Computed values

* Hf5Si3B (space group P63/mcm): r²SCAN V/N 16.7 Å³ per atom